Computed values

crystal  space group  system  theory  remark  result
β-gallium oxide  C2/m  Sr atom occupying a Ga lattice site, charge +2, spin 3/2, on the Ga site with 6 O at a mean 2.00 Å, about Cs symmetry, nucleus: O with 2 Ga at 1.87 Å and 1 Sr at 2.34 Å, 3.82 Å from the atom with the most spin  r²SCAN on HSE06 geometries  a lower, rearranged state exists; a state with opposed spins is lower; the ground state is unsure; in a test radical the isotropic part was over 25% off the all-electron value  Fermi contact hyperfine coupling a_iso of ¹⁷O -36.5 MHz; ¹⁷O dipolar hyperfine coupling T (A∥ = a_iso + 2T) -26.4 MHz
bare m-HfO2(001) surface  -  surface Hf atom (bonded to 6 O; 0.9 Å below the adsorbate-free surface's top heavy atom) beside reacted SiMe3(NHSiMe3) (split into C3H10NSi (on Hf) and C3H9Si (on O)), coverage 0.95 per nm²  HSE06 ΔSCF on r²SCAN+rVV10 geometries  its lab check passed, but had no case like this; the surface is metastable, as it has a lower form; other products may be lower; less sure for a transition metal in a compound  ΔBE(Hf 4f7/2) vs. the substrate peak -0.15 eV
S on Si's site with added H near the interface of pseudomorphic Si0.75Ge0.25 on Si(001)  -  3.3 Å into the Si0.75Ge0.25 from interface 1  r²SCAN  one site in one model; shallow levels aren't counted  stable charge state at the VBM of Si0.75Ge0.25 1 e; stable charge q at the Si0.75Ge0.25 conduction-band edge Fermi level position 0.00 e
amorphous In-Ga oxide (In:Ga = 1:5)  -  O atom (bonded to 4 Ga; to 3 Ga without the defect; 3.79 Å from the defect) at interstitial H (charge -1; as a hydroxyl; nearest metals Ga at 2.5 Å, In at 2.7 Å, Ga at 2.7 Å, Ga at 2.9 Å and Ga at 2.9 Å)  HSE06 on r²SCAN geometries  such values missed their lab check; a learned potential made the glass; metals trap two of the electrons, and in HSE06 such forms are almost never as stable as charge +1  ¹⁷O QCC (C_Q) 3.96 MHz
one Sc atom filling a monovacancy 4.0 Å beneath the Rh(110) surface  -  -  BEEF-vdW on rescaled rev-vdW-DF2 geometries  the same calculation in rev-vdW-DF2 missed its lab check on pure metals; reference state: run without spin, though it may be magnetic  segregation energy relative to the equivalent site 5.2 Å below the surface (negative if this site is favored) -0.10 eV
one Sn atom filling a monovacancy 2.3 Å beneath the Ru(10-11) surface  -  -  RPBE on rescaled rev-vdW-DF2 geometries  the same calculation in rev-vdW-DF2 missed its lab check on pure metals  substitution energy E_sub (Sn from solid α-Sn, Ru to solid Ru) 1.04 eV; segregation energy relative to the equivalent site 4.4 Å below the surface (negative if this site is favored) 0.24 eV
MoCp(CO)2(NO) adsorbed on Mo(110) precovered with 6.8 O per nm²  -  1.75 nm² cell  r²SCAN+rVV10//rev-vdW-DF2  the same calculation in rev-vdW-DF2 missed its lab check on clean surfaces; an adsorbed state may be short-lived; it may split as it lands  shift in adsorption energy vs. the clean surface (positive if weaker) 0.72 eV
MgZnO2:Ga (space group Pmc2₁) with Ga substituting 6.25% of Mg, [Ga_Mg] = 1.3×10²¹ cm⁻³  -  ordered alloy, periodic array of neutral dopants, at the undoped r2SCAN lattice, no spin-orbit coupling  LAK on r²SCAN geometries  the same calculation in HSE06 missed its lab check  Burstein–Moss shift of the undoped host at the same electron concentration in the rigid-band approximation 1.094 eV; optical mass for the same number of electrons added to the frozen bands of the undoped host 0.505 m₀; unscreened plasma frequency ħω_p (rigid-band model of the undoped host, same electron density) 1.90 eV
HfCp(NMe2)3 adsorbed on bare InP(110)  -  coverage 0.68 per nm², intact  r²SCAN+rVV10  -  adsorbate charge state from Bader charge analysis (net charge, electron gain negative) 0.09 e; adsorption-induced vacuum level shift -1.14 eV
α-quartz SiO2(10-10) with 7.6 vicinal silanols per nm²  -  etch step (*O)SiF3 + HF(g) + HF(g) → *OH + HF(g) + SiF4(g) (HF breaking the last Si-O back bond, with a second HF as the proton's relay; once the site has reacted with 2 HF), 1.31 nm² cell  HSE06-D3(BJ)//r²SCAN+rVV10  -  calculated energy gap E_g of the thin slab with its surface states prior to the reaction 7.29 eV; slab valence band maximum (VBM) including surface states, relative to vacuum, before reaction -9.28 eV; pre-reaction lowest unoccupied energy level of the slab with respect to vacuum -2.00 eV; calculated gap between the highest occupied and lowest unoccupied levels of the thin slab, surface states included, after the step and loss of any gaseous product 7.48 eV; E_HOMO of the reacted slab (E_vac = 0, any gas product removed) -9.43 eV; slab LUMO energy vs. vacuum after reaction, with any gas-phase product removed -1.95 eV
(10-10) face of AlN whose topmost Al atoms each carry one OH and whose topmost N atoms each carry one H  -  band of the torsion of CH3 bonded to N (mixed with the skeletal bend at Hf bonded to three N and two O; 3 modes per cell) at the reacting site after the step O-H* + Hf(NMe2)4 → O-Hf(NMe2)3* + HNMe2, 0.9 nm² cell  rev-vdW-DF2  not checked against measurements; the product may have lower forms; less sure, as it couples to atoms that were held  per-cell infrared absorption intensity for light polarized normal to the surface 12 km/mol
Al(N(CH3)2)Cl2 adsorbed on Al-terminated NiAl(100)  -  -  detailed balance with unit sticking on r²SCAN+rVV10//rev-vdW-DF2  the same calculation in rev-vdW-DF2 missed its lab check on binding energies  lg(k_des/s⁻¹) at T = 200 °C -15.9; lg(k_des/s⁻¹) at T = 300 °C -10.0; lg(k_des/s⁻¹) at T = 400 °C -5.9